Simulation summary

CdHgSSe (R3m, no. 160) | PBEsol | ΔE_f -0.41 eV per atom